DFT results

RPBE//rev-vdW-DF2 gives SiH3Cl* ⟶ SiH3* + Cl* on a 5.1 nm⁻² F-precovered, Si-terminated PtSi(011) surface (b < a < c) (slab cell with a surface area of 1.58 nm²) (remark: the surface itself rearranges; the layer rearranges into a higher form than its reference, and a lower one may exist) a reverse activation barrier from the separately adsorbed products of 1.43 eV.
RPBE//rev-vdW-DF2 gives the reaction N2O* → NO* + N* on Rh(111) precovered with 1.9 (Cp) per nm² (1.57 nm² cell) a reverse activation barrier from the separately adsorbed products of 1.91 eV and an energy of the transition state relative to the gas-phase reactant of 0.41 eV.
RPBE//rev-vdW-DF2 predicts that the surface reaction Si2H6(ads) → SiH3SiH2(ads) + H(ads) on Ni/Si-terminated NiSi(111) initially covered with CH2CHCH2 at 1.7 per nm² (slab cell with a surface area of 1.16 nm²) has a reverse activation barrier from the separately adsorbed products of 1.30 eV and an energy of the transition state relative to the gas-phase reactant of 0.40 eV.
optB88-vdW//rev-vdW-DF2 gives the reaction CH4* → CH3* + H* on Si-terminated Mo3Si(110) precovered with 7.4 CH3 per nm² (1.35 nm² cell) (remark: the same calculation in rev-vdW-DF2 missed its lab check on clean surfaces' barriers; the layer rearranges into a lower form than its reference; the layer has a lower arrangement that the search missed; the barrier may be too high, as the path starts above the reactants' lowest state; the layer rearranges into a higher form than its reference, and a lower one may exist) a reverse activation barrier from the separately adsorbed products of 0.51 eV.